orthorhombic TiVO4(011) slab (C2221) by r²SCAN+U -> surface energy 0.95 J/m²
hexagonal Sc3Si5(21-31) slab (P-62m) by r²SCAN+rVV10 -> surface energy 1.35 J/m²
tetragonal Mg2SeS(100) slab (P-4m2) by r²SCAN+rVV10 -> surface energy 0.69 J/m²
tetragonal Zr2Au3(112) slab (P4/nmm) by r²SCAN+rVV10 -> surface energy 1.85 J/m²
orthorhombic ScPtGe(210) slab (Pnma) by r2SCAN -> surface energy 1.49 J/m²
monoclinic TaV2C(001) slab (Cm) by r2SCAN -> surface energy 2.36 J/m²
orthorhombic Ba2ThO4(110) slab (Pbam) by r2SCAN -> surface energy 0.73 J/m²
rhombohedral SrSn3Se4(0001) slab (R-3m) by r²SCAN+rVV10 -> surface energy 0.38 J/m²
C1b MnPtSb(100) slab by r2SCAN -> surface energy 1.24 J/m²
triclinic Cu2HgSiTe2Se2(101) slab (P1) by r2SCAN -> surface energy 0.31 J/m²
tetragonal RbAuSn3(116) slab (I4mm) by r2SCAN -> surface energy 0.44 J/m²
orthorhombic Cd2TiO4(101) slab (Pbam) by r2SCAN -> surface energy 0.91 J/m²
trigonal CaCd4Te5(10-11) slab (P3m1) by PBEsol (remark: perhaps lowered by a distortion) -> surface energy 0.28 J/m²
Ca23CrHf4O32 (P2/m), (001) surface by r2SCAN -> surface energy 0.80 J/m²
Mg3In (R-3m), (20-25) surface by r2SCAN -> surface energy 0.62 J/m²
monoclinic K2TeSe3(101) slab (P21/c) by r²SCAN+rVV10 -> surface energy 0.23 J/m²
TaSi (Immm), (121) surface by r2SCAN -> surface energy 2.29 J/m²
GaGeSb (P-3m1), (01-12) surface by r²SCAN+rVV10 -> surface energy 0.76 J/m²
tetragonal strontium gallium tantalate (Sr2GaTaO6) (I4/m), (100) slab by r2SCAN -> surface energy 1.43 J/m²
tetragonal lithium scandate (LiScO2) (I41/amd), (001) slab by r²SCAN+rVV10 -> surface energy 1.14 J/m²
tetragonal RhZn8Si7Sb16(103) slab (I-4) by r2SCAN -> surface energy 0.65 J/m²
tetragonal AgPb2(100) slab (I4/mcm) by r2SCAN -> surface energy 0.51 J/m²
MgAsSe3 (C2/m), (001) surface by r²SCAN+rVV10 -> surface energy 0.13 J/m²
L21 ScAu2In(331) slab by r²SCAN+rVV10 -> surface energy 1.36 J/m²